Q: What does r2SCAN meta-GGA give for Ba5Al5Sn (P-6m2)?
A: The superconducting Tc (mu* = 0.10) is 0.00 K and the superconducting Tc (mu* = 0.16) is 0.00 K.

Task: estimate the HSE06 + SOC result for orthorhombic AIS.
Answer: Seebeck coefficient at zero doping and 900 K with 1/τ(E) ∝ DOS(E) -889 μV/K

Task: estimate the r2SCAN meta-GGA result for BaSi6ON8 (Imm2) (at 600 K).
Answer: median mean free path of heat-carrying phonons 7.2 nm, median velocity of the phonons responsible for heat conduction 3.6 km s⁻¹ and median heat-carrier lifetime 2.2 ps

Q: What does HSE06 + SOC give for valence-band holes in Sr4RhNbO8 (Cmmm, no. 65)?
A: The highest power factor normalised by the relaxation time at 300 K is 12 ×10¹⁰ W/(m K² s), the highest power factor normalised by the relaxation time at 600 K is 17 ×10¹⁰ W/(m K² s) and the highest power factor normalised by the relaxation time at 900 K is 19 ×10¹⁰ W/(m K² s).